Task: estimate the B2GP-PLYP-D3(BJ)//ωB97X-D3(BJ) result for e + FeI(CO)4 → I + Fe(CO)4+ + 2e (dissociative ionization, gas phase) (remark: not checked against measurements; a ground state's spin is unsure).
Answer: thermochemical onset at 0 K 9.92 eV